indium zinc oxide (amorphous, 5 In per 1 Zn), O atom (neighbours Zn at 1.95 Å (which has 4 O), In at 2.16 Å (5 O), In at 2.17 Å (6 O), In at 2.47 Å (5 O)), defect-free quenched configuration #5, spectral broadening 1 eV, measured ZnO peak used as the energy calibration standard / LAK with a full core hole on r²SCAN geometries (remark: such values missed their lab check; a learned potential made the glass) / O K-edge onset energy (σ = 0.25 Mb): 531.65 eV / E$_{centroid}$ (O K-edge XAS, 528–548 eV): 538.21 eV / energy position of peak 1 of 3 in the O K-edge X-ray absorption near-edge structure: 534.0 eV / photon energy of O K-edge absorption peak 2 of 3: 538.5 eV / oxygen K-edge NEXAFS peak position (3rd peak out of 3): 546.7 eV
interstitial Y atom in fluorinated silicate glass (SiOF) containing 7% F, q = +1, E$_{F}$ = E$_{g}$/2 above the VBM, average of the lowest-energy sites of all cells / r²SCAN+rVV10 on r²SCAN geometries (remark: not checked against measurements; the glass is a bond-switching model) / insertion energy relative to bulk Y: -1.48 eV / solution energy relative to a free Y atom: -5.82 eV
cation-codoped polar orthorhombic HfO$_{2}$ containing Mg (3.12% of cation sites) and Nb (6.25% of cation sites), zero external stress, one Hf$_{29}$Nb$_{2}$MgO$_{64}$ SQS supercell, one domain, index 1 for the long axis and 3 for the polar axis, pointing along P relative to fluorite / r²SCAN+rVV10 (remark: not checked against measurements) / elastic stiffness C$_{44}$: 95 GPa / elastic stiffness C$_{55}$: 95 GPa / elastic stiffness C$_{66}$: 136 GPa
theta-Al2O3 (C2/m), F on O's site next to F on O's site, charge +1, spin 1/2, on the O site with 3 Al at a mean 1.83 Å and the O site with 3 Al at a mean 1.79 Å, about C1 symmetry, nucleus: O with 4 Al at 1.79 to 2.00 Å, 3.27 Å from the atom with the most spin / hybrid DFT (HSE06) (remark: this charge is never the stable one) / ¹⁷O principal hyperfine coupling constant (smallest in magnitude): -42.1 MHz / oxygen-17 hyperfine interaction tensor eigenvalue with the middle absolute value: -42.3 MHz / largest-magnitude principal value of the ¹⁷O hyperfine tensor: -58.1 MHz / A$_{iso}$^core(¹⁷O): 3.35 MHz
reaction of H3PO4 with AlCl2(H2O)–SbH2 (model compound for AlSb) that cleaves the Al–Sb linkage in aqueous solution, 3 additional explicit H₂O, etchant at 1 mol L⁻¹, path starting with binding of the new group at the metal center / PBE0-D3(BJ)/SMD//B3LYP-D4 (remark: this method missed its lab check; the metal has fewer neighbors than in many solids, so may react far more easily than its film; the metal may hold too few waters; ωB97M-V's barriers on metals are below measured ones) / ΔG‡(25 °C, largest rise from reactants or any earlier minimum): 46.1 kJ mol⁻¹ / log10 k (Eyring, per bond, k in s⁻¹, 25 °C, 1 M etchant): 4.7
inward migration of atomic nitrogen at the (10-11) surface of ruthenium, weakest-bound of 3 N adatoms per supercell (4.5 atoms/nm²), from its preferred subsurface site in the top 2.15 Å to its preferred site 2.15 to 4.3 Å below the surface, others still adsorbed / BEEF-vdW on rescaled rev-vdW-DF2 geometries (remark: not checked against measurements; not the effective barrier, as the route passes a lower minimum that would trap the atom) / saddle-point energy relative to the initial site, ZPE not included: 1.83 eV
oxidation of the In–P bond in the InP cluster model In(OH)$_{2}$(H$_{2}$O)-PH$_{2}$ by H$_{2}$O$_{2}$ in aqueous solution, 1 further explicit water, etchant at 1 mol/L, an alternative to the lowest path found, multistep oxidation / LC-ωPBE-D3(BJ)/SMD//B3LYP-D4 (remark: this method missed its lab check; the metal has fewer neighbors than in many solids, so may react far more easily than its film; the metal may hold too few waters; ωB97M-V's barriers on metals are below measured ones) / ΔG‡(25 °C, largest rise from reactants or any earlier minimum): 150.0 kJ mol⁻¹
ordered Hf$_{0.5}$Zr$_{0.5}$O$_{2}$ (No. 7), La–Al defect pair (La$_{\mathrm{Hf}}$–Al$_{\mathrm{Zr}}$), polar orthorhombic phase, Hf and Zr in alternate (001) planes, charge -1, spin 1/2, about C1 symmetry, nucleus: Zr with 7 O at 2.02 to 2.36 Å, 3.66 Å from the atom with the most spin / DD-PBE0 on HSE06 geometries (remark: this charge is never the stable one; the isotropic part lacks core polarization) / Zr-91 spin-dipolar hyperfine constant A$_{dip}$ (A∥ = A$_{iso}$ + 2A_dip): -1.52 MHz